Computed values

Au5Ag4 (space group #139), (100) facet, 17.3 Å slab | EAM (force field) | surface energy γ: 1.15 J/m2
Rb4SeTe (space group R-3m), (11-20) surface, 11.6 Å film | TM (remark: doubtful: it includes the strain energy of another functional's geometry) | surface energy γ: 0.23 J/m2
MgHfSn2 (space group #166), (10-10) facet, 8.6 Å slab | HSE12 (remark: doubtful: it includes the strain energy of another functional's geometry) | surface energy γ: 0.92 J/m2
Sb2Se3 (space group P21/m), (010) surface, 4.0 Å film | DFT (PBEsol) | surface energy γ: 0.19 J/m2
Nb4InC2Bi (space group P-6m2), (11-20) surface, 4.9 Å film | DFT (PBEsol) | surface energy γ: 2.07 J/m2
CuIn2AsSe2 (space group #119), (100) facet, 8.4 Å slab | PET-MAD-S 1.6 (machine-learned potential) | surface energy γ: 0.49 J/m2
LaYS2 (space group #166), (11-20) facet, 5.9 Å slab | MS-PBEl (remark: doubtful: it includes the strain energy of another functional's geometry) | surface energy γ: 0.93 J/m2
YScSb (space group #129), (100) facet, 4.3 Å slab | r2SCAN meta-GGA | surface energy γ: 1.21 J/m2
Pd2AgZn6 (space group #189), (10-10) facet, 12.8 Å slab | r2SCAN meta-GGA | surface energy γ: 1.22 J/m2
ZrPdGe (space group #62), (001) facet, 7.7 Å slab | r2SCAN meta-GGA | surface energy γ: 2.22 J/m2
TaSn2 (space group #140), (101) facet, 4.3 Å slab | DFT (PBEsol) (remark: doubtful: the cells may differ in a second way, such as a distortion that only some of them made, so their differences needn't come from the stated change) | surface energy γ: 1.13 J/m2
LuBiO2 (space group #166), (11-20) facet, 3.4 Å slab | r2SCAN meta-GGA | surface energy γ: 0.95 J/m2
UWC2 (space group #62), (100) facet, 11.2 Å slab | r2SCAN+rVV10+SOC (remark: doubtful: it includes the strain energy of another functional's geometry) | surface energy γ: 3.94 J/m2
BaSr2Zn (space group #99), (110) facet, 5.7 Å slab | PET-OMAD-S (machine-learned potential) | surface energy γ: 0.31 J/m2
CsKS (space group P4/nmm), (100) surface, 12.6 Å film | HSE06 hybrid DFT | surface energy γ: 0.23 J/m2
Fe5Co3 (space group I4/mmm), (100) surface, 4.0 Å film | PET-OMat-S (machine-learned potential) | surface energy γ: 2.38 J/m2
NbWMo4 (space group #35), (100) facet, 9.5 Å slab | r2SCAN meta-GGA | surface energy γ: 3.50 J/m2
SrAuBi (space group #187), (11-20) facet, 9.5 Å slab | r2SCAN meta-GGA | surface energy γ: 0.62 J/m2
Ti4Ni2P3 (space group Amm2), (010) surface, 5.4 Å film | r2SCAN+rVV10 | surface energy γ: 2.58 J/m2
Ba2InO3Cl (space group #129), (100) facet, 10.5 Å slab | r2SCAN meta-GGA | surface energy γ: 0.78 J/m2
HfIrSn (space group F-43m), (110) surface, 11.1 Å film | DFT (PBEsol) | surface energy γ: 1.70 J/m2
CaZn2GaAl (space group #119), (100) facet, 8.1 Å slab | r2SCAN+SOC (remark: doubtful: it includes the strain energy of another functional's geometry) | surface energy γ: 1.07 J/m2
Sc4ZrPd5 (space group P4/mmm), (101) surface, 9.5 Å film | r2SCAN meta-GGA | surface energy γ: 1.66 J/m2
MgAgZn2 (space group I-4m2), (100) surface, 6.1 Å film | r2SCAN+D3(BJ) (remark: doubtful: the cell's symmetry or starting geometry may have kept it from a lower structure) | surface energy γ: 1.23 J/m2
SrAu2SnSe4 (space group I222), (010) surface, 15.8 Å film | DFT (PBEsol) | surface energy γ: 0.31 J/m2
In3N2P (space group #44), (100) facet, 7.4 Å slab | MACE-MPA-0 (machine-learned potential) | surface energy γ: 0.74 J/m2
chromium diarsenide (space group #12), (100) facet, 3.8 Å slab | r2SCAN meta-GGA (remark: doubtful: it includes the strain energy of another functional's geometry) | surface energy γ: 0.45 J/m2
V2Sn (space group #139), (110) facet, 4.6 Å slab | r2SCAN meta-GGA | surface energy γ: 1.39 J/m2
Cr5Fe3 (space group #65), (010) facet, 7.9 Å slab | DFT (PBEsol) (remark: doubtful: the cells may be in different spin or electronic states, so their differences needn't come from the stated change) | surface energy γ: 3.33 J/m2
Mn3Ga4 (space group #166), (10-11) facet, 10.6 Å slab | r2SCAN+rVV10 (remark: doubtful: it includes the strain energy of another functional's geometry) | surface energy γ: 1.43 J/m2
RbCa2Cl5 (space group #71), (100) facet, 10.5 Å slab | r2SCAN meta-GGA | surface energy γ: 0.34 J/m2
YbNi2Ge2 (space group #139), (100) facet, 8.0 Å slab | HSE06 hybrid DFT (remark: doubtful: it includes the strain energy of another functional's geometry) | surface energy γ: 1.23 J/m2